Calculated properties

At the r2SCAN+rVV10 level, the etch step (*Ge)2(*GeCl)GeCl + HF(g) → (*Ge)2GeClF + *GeHCl (HF breaking the Ge-Ge dimer bond) on Ge(100)-(2×1), with one Cl on each dimer atom (1.28 nm² cell) shows a zero-point correction to the activation barrier (from the adsorbed state) of -0.06 eV.